Simulation summary

amorphous InGaZnO4 with 6.9 OH per nm², band of the O-H stretch of OH bonded to Ga and Si (one mode per cell) at the reacting site after the step O-SiH2(NHtBu)* + H2O → O-SiH2(OH)* + tBuNH2 (earlier: SiH2(NHtBu)2 binds at O-H and loses NHtBu as tBuNH2), 1.2 nm² cell
functional: r2SCAN+rVV10
remark: not checked against measurements; one small patch, and a learned potential made the glass; the product may have lower forms
infrared band strength per cell for out-of-plane polarisation: 36 km/mol